Calculated properties

Compound; Case; Theory; Remark; Result
rutile-structured TiO2 with 2 yttrium substituted for titanium and 1 missing oxygen atom per 12 formula units; lowest arrangement found, stress-free, space group P1, the ideal rutile cell's axes a ≤ b; PBEsol on r2SCAN+rVV10 geometries; "this method missed its lab check; the rutile cell can't hold a distortion that may lower it"; "ion-clamped dielectric constant in the a direction 5.80; high-frequency dielectric constant along b 5.83; high-frequency relative permittivity parallel to the c axis 6.45"
gaseous GaH2Me; name: dihydrido(methyl)gallium; binary-encounter-Bethe (BEB) theory on Hartree-Fock orbitals with an ωB97M-V threshold; not checked against measurements; "Maxwellian electron-impact ionization rate coefficient at Te = 2 eV 1.7e-16 m³/s; Maxwellian electron-impact ionization rate coefficient at Te = 3 eV 1.4e-15 m³/s; Maxwellian electron-impact ionization rate coefficient at Te = 5 eV 9.6e-15 m³/s; Maxwellian electron-impact ionization rate coefficient at Te = 10 eV 5e-14 m³/s"
the gas-phase ion-pair formation e⁻ + BH2(SiH3) → BH2⁺ + SiH3⁻ + e⁻; -; CCSD(T)//ωB97X-D3(BJ); not checked against measurements; thermodynamic energy threshold E_thr at 0 K 10.48 eV
a-InGaZnO4 (low density, 4.75 g/cc); "Zn atom (bonded to 4 O; 3.39 Å from the defect) at an O vacancy holding one H (charge -1; as H on metal; the missing O was bonded to 2 In, 1 Ga and 1 Zn; nearest metals Ga at 1.7 Å, Zn at 2.6 Å, In at 2.6 Å, In at 3.0 Å and Zn at 3.4 Å)"; r2SCAN; "not checked against measurements; a learned potential made the glass; it may ionize in a larger cell; metals trap two of the electrons, and in HSE06 such forms are almost never as stable as charge +1; includes a lasting rearrangement of the glass; without the cell's charged background, about 0.2 eV higher per unit of positive charge; with the core hole its sign may differ"; "initial-state ΔBE(Zn 1s) vs. the Zn mean in the defect-free film 0.32 eV; change in the atom's initial-state Zn 1s binding energy on introducing the defect -0.09 eV"
a-InGaZnO (In:Ga:Zn = 3:1:1); "In atom (bonded to 5 O; 3.03 Å from the defect) at interstitial H (charge +1; as a hydroxyl; nearest metals In at 2.6 Å, In at 2.7 Å, In at 2.8 Å, Ga at 2.8 Å and In at 3.0 Å)"; r2SCAN; "such values missed their lab check, which had only other elements; a learned potential made the glass"; "¹¹⁵In quadrupolar coupling constant C_Q -188 MHz; EFG tensor asymmetry 0.34"
SiH3(NiPr2) adsorbed on bare Co(0001); coverage 1.19 per nm², intact; r2SCAN+rVV10; at best metastable, as a reacted form is lower in r2SCAN+rVV10; "net Bader charge of the adsorbate 0.00 e; work function change upon adsorption -0.68 eV; absolute Hirshfeld spin moment of the adsorbate 0.02 μ_B"
two-atom system of uncharged Sb and I in free space; lowest electronic state found, positive if the I end is positive; scalar-relativistic r2SCAN; -; "dipole at 0.8 Å internuclear separation -0.41 D; dipole at 0.9 Å internuclear separation 0.33 D; dipole at 1 Å internuclear separation 1.04 D; dipole at 1.1 Å internuclear separation 1.47 D; dipole at 1.2 Å internuclear separation 1.72 D; dipole at 1.3 Å internuclear separation 1.87 D"
interstitial O in the Si4O5N2/Si(001) interface region; 0.8 Å into the Si from interface 2, bonded to 2 Si at charge 0; HSE06; "one site in one model; shallow levels aren't counted"; charge state of lowest formation energy over the whole Si band gap 0.00 e
molybdenum interstitial in amorphous Si2N2O; charge +3, Fermi level at mid-gap, mean over cells' lowest sites; r2SCAN+rVV10 on r2SCAN geometries; "not checked against measurements; a learned potential made the glass; the guest binds to a flaw of the glass in some cells"; "formation energy in the Mo-rich limit (bulk Mo reference) 6.32 eV; solution energy referenced to the isolated Mo atom 0.33 eV"
NH2/NH-terminated a-Si3N4 (4.3 NH2 nm⁻², 4.3 NH nm⁻²); "F atom (in HF, which has no bond to the surface; bonded to H; accepting an H bond from N, donating an H bond to F) of reacted NF3 (split into N2 (with N from the slab, with no bond to the surface), 2 × F (on Si) and HF (with H from the slab, with no bond to the surface)), coverage 0.86 per nm²"; PBEsol ΔSCF on r2SCAN+rVV10 geometries; "not checked against measurements; one small patch, and a learned potential made the glass; the surface is metastable, as it has a lower form; other products may be lower"; F 1s core-electron binding energy shift (ΔCEBE) relative to F bound to N in an isolated NF3 molecule -4.55 eV
gas-phase electron-impact dissociative ionization ScI2(OH) + e⁻ → I⁺ + ScI(OH) + 2e⁻; -; B2GP-PLYP-D3(BJ)//ωB97X-D3(BJ); "not checked against measurements; includes a large, rough spin-orbit shift"; thermodynamic energy threshold E_thr at 0 K 14.13 eV
the aqueous cleavage of the Zn-O bond of Zn(OH)(H2O)2-OIn(OH)2(H2O) (a cluster model of an oxide of In, Ga, Zn or Sn, such as IGZO or ITO) by F⁻; 3 further explicit waters, etchant at 1 mol/L, a path on which the metal first binds the new group; LC-ωPBE-D3(BJ)/SMD//B3LYP-D4; "this method missed its lab check; the change with temperature is unreliable; the metal has fewer neighbors than in many solids, so may react far more easily than its film; the metal may hold too few waters; ωB97M-V's barriers on metals are below measured ones; forms with a further bridge, which can be much lower, were left out"; log10 of the Eyring rate constant per bond (s⁻¹) at 80 °C and 1 M etchant 5.3
gaseous IrOF2; name: difluorooxoiridium; r2SCAN-D4//ωB97X-D3(BJ); not checked against measurements; "first vertical ionization energy 10.44 eV; AIE 10.30 eV; vertical electron affinity (VEA) 1.83 eV; EA_ad 2.81 eV"
two-atom system of uncharged C and Zr in free space; lowest electronic state found, head-on collision, by centre-of-mass energy; scalar-relativistic ωB97M-V; not checked against measurements; "classical turning point at 1 eV 1.319 angstrom; classical turning point at 3 eV 1.276 angstrom; classical turning point at 10 eV 1.173 angstrom; classical turning point at 30 eV 1.023 angstrom; classical turning point at 100 eV 0.813 angstrom; classical turning point at 300 eV 0.604 angstrom"
bare (100)-oriented TiN surface; ordered monolayer of the amine C18H39N (R-NH2 → RNH2*, R = octadecyl), 4.48 molecules per nm², 2 per cell; rev-vdW-DF2; this kind of calculation missed its lab check; molecular layer thickness, taken as the vertical distance from the uncoated surface's top atom to the layer's top atom, H not counted 20.4 angstrom
yttrium substituted on the hafnium site at the 180° domain wall on (010) in ferroelectric Pca2_1 HfO2; with the tetragonal pattern reversed and the polar layers in register, which is locally Pbca, charge -1, defect at (0, 0, 0) of the non-polar parent's cell, one defect per 53 Å² of wall, wall moving with oxygen staying in its cation tetrahedron; PBEsol on r2SCAN+rVV10 geometries; not checked against measurements; pristine-wall migration barrier for the same area of wall 1.937 eV